{"formula": "Ru/amorphous Al₂O₃ interface", "xc": "r²SCAN", "remark": "a learned potential made the glass", "separated-electrode WF [eV]": 4.488, "work of adhesion W_ad for rigid separation [J/m2]": 1.596}
{"formula": "orthorhombic GdScO₃(110)/trigonal HfSe₂(0001) interface", "xc": "r2SCAN+rVV10 with HSE06 band edges", "remark": "4f levels left out", "barrier height for holes going from GdScO₃ to HfSe₂ [eV]": -0.26, "barrier height for electrons going from HfSe₂ to GdScO₃ [eV]": 5.02}